Simulation summary

Rh5Ti2Si (Pbam); HSE06; bulk elastic modulus: 256 GPa
(100) ordered Mg0.4Cd0.2Zn0.4Te surface (I-4m2), 8.9 Å film; LDA; electron affinity χ: 3.93 eV
ordered Hf0.5Ti0.5ZrCoSi2 (C222); r2SCAN; ν_H: 0.334; longitudinal sound velocity v_l (polycrystalline): 5.730 km s⁻¹; transverse acoustic velocity v_T in polycrystalline form: 2.864 km s⁻¹; Debye characteristic temperature from elastic data: 379.5 K
CuSbTe (Pnma), Fe incorporated on the Cu sublattice, 1 in 8; PBEsol+DMFT; largest paramagnetic-state d-shell local moment at long times: 2.832 μB; instantaneous d-shell moment (maximum over sites): 2.939 μB
Ta3ReS6Se2 (Cm), P substituting for Se, 1 in 4; r²SCAN+D3(BJ)-ATM; substitution energy E_sub: 1.51 eV
θ-CuAl2, neutral vacant Cu site, 24-atom cell; AM05; electronic DOS in a window of about ±0.4 eV centered on the Fermi energy: 0.361 states/eV per atom
Mo5S6Se4 (Cm), sheet, 2 layers; r²SCAN+D3(BJ)-ATM; electron affinity χ: 4.23 eV
NiPt2Fe6Mn (P4mm); PET-OMat-S (machine-learned potential); heat of formation: -0.05 eV atom⁻¹
MoV2Ti (Fm-3m); PBEsol; cell volume per atom: 14.2 Å³/atom
Zn3Cd3S5Se (P1), Al incorporated on the Zn sublattice (site 1 of 3), 1 in 6; vdW-DF-C09; computed largest E_g near the Fermi energy: 1.081 eV; computed HOMO-LUMO energy gap ΔE_HL: 0.000 eV
Co3Mo3Nb (P-6m2); PET-OMat-S (machine-learned potential); cell volume per atom: 13.7 Å³/atom
Hf3ZrO (Pm-3m); HSE06; electronic DOS in a window of about ±0.4 eV centered on the Fermi energy: 0.538 states/eV per atom
wurtzite GaAs (P63mc); DD-r²SCANH; computed largest E_g near the Fermi energy: 1.408 eV; computed HOMO-LUMO energy gap ΔE_HL: 1.408 eV [measured: GaAs (phase not stated): band gap = 1.43 eV (near room temperature)]
Au3W (Fm-3m); PBEsol (remark: doubtful: the cell and its end members may not have kept one structure); mixing energy relative to W and Au in the Im-3m structure: 500.6 meV/atom
(110) Ti3NSe surface (Cmcm), 6.1 Å film; HSE06; computed band-gap energy: 0.00 eV
Mg3BN3 (P4/mmm), Mn incorporated on the Mg sublattice (5-fold site), 1 in 24; GW (G0W0 from HSE06); computed largest E_g near the Fermi energy: 1.420 eV; computed HOMO-LUMO energy gap ΔE_HL: 1.420 eV
MoNb2TaAs4 (P1); HSE06; cell volume per atom: 16.8 Å³/atom
thortveitite-type In2Ge2O7 (C2/m); HISS; computed largest E_g near the Fermi energy: 5.140 eV; computed HOMO-LUMO energy gap ΔE_HL: 5.140 eV [measured: band gap = 4.43 eV]
(11-20) MnTlAsI6 surface (P312), 11.0 Å film; HSE06; computed band-gap energy: 2.42 eV
Bi2S2Se (Immm); EV93 (remark: doubtful); mean electronic dielectric constant ε_∞: 13.75; mean long-wavelength refractive index: 3.708
ordered Al0.5Ga0.5NbO4 (Cm); HSE06; mass density: 4.722 g/cc; average nearest-neighbor distance: 1.867 Å; lattice parameter a: 12.30 Å; lattice parameter b: 3.774 Å; lattice parameter c: 6.533 Å; β (conventional cell): 107.7 degrees
(11-20) HfBe2 surface (P6/mmm), 11.3 Å film; r2SCAN; work function Φ: 4.35 eV
ordered In0.5Ga0.5As0.75Sb0.25 (Pmm2), neutral vacant Ga site (next to 4 As), 32-atom cell, from the pure elements; r²SCAN+D3(BJ)-ATM (remark: doubtful: it includes the strain energy of another functional's geometry); E_form: 2.98 eV
Ir3Sc3BGe2 (P31m), neutral antisite B on the Ge sublattice, 27-atom cell; PBEsol; electronic DOS in a window of about ±0.4 eV centered on the Fermi energy: 0.335 states/eV per atom
Al3CuLa (Fmm2); HSE06; electronic DOS in a window of about ±0.4 eV centered on the Fermi energy: 0.231 states/eV per atom
(010) ordered TiNiGe0.5Si0.5 surface (Pmc21), 7.0 Å film; r2SCAN; computed band-gap energy: 0.00 eV
TaHfC2 (P3m1), Mn incorporated on the Hf sublattice (site 1 of 3), 1 in 9; PBEsol (remark: doubtful: the cell isn't fully relaxed); electronic DOS in a window of about ±0.4 eV centered on the Fermi energy: 0.282 states/eV per atom; spin polarisation of the electronic states near the Fermi level: -3.73 %; total spin moment per cell: 1.864 μB; maximum site-projected spin moment: 2.107 μB
ordered In0.375Ga0.625P0.25As0.75 (C2), neutral antisite Ga on the In sublattice (next to 3 As and 1 P), 32-atom cell, from the pure elements; r2SCAN; E_form: -0.20 eV
wurtzite AlAs; PBEsol; hole effective mass (harmonic mean over directions): 0.290 m0; median optical transition energy: 4.201 eV
ordered TaW0.75Mo0.25 (Pmmm), neutral vacant Ta site (next to 8 W), 32-atom cell; HSE06 (remark: doubtful: the average over energy may be far from the value at the Fermi level itself, and can even change the other way); electronic DOS in a window of about ±0.4 eV centered on the Fermi energy: 0.660 states/eV per atom
Y3In4 (R-3), Zn substituting for In (8-fold site), 1 in 16; PBEsol; electronic DOS in a window of about ±0.4 eV centered on the Fermi energy: 0.635 states/eV per atom
(110) AuTa3 surface (P4/mmm), 4.8 Å film; r2SCAN; electronic DOS in a window of about ±0.2 eV centered on the Fermi energy: 0.956 states/eV per atom